{"compound": "bcc Fe", "system": "started as Fmmm", "method": "PBE", "density of states within about 0.2 eV of the Fermi energy [states/eV per atom]": 0.967, "Fermi-surface average of v_F [10⁵ m/s]": 3.972, "DOS spin polarization near E_F [%]": 45.55, "Voigt–Reuss–Hill shear modulus [GPa]": 83.16, "Hill-averaged Young's modulus [GPa]": 218.1, "max. atomic spin moment m_s [μB]": 2.200, "experiment": "shear modulus 82 GPa (α, 293 K), Young's modulus 210 GPa (α, 293 K), ordered moment 2.2 μB (bcc, for Fe, 0 K, neutron diffraction)"}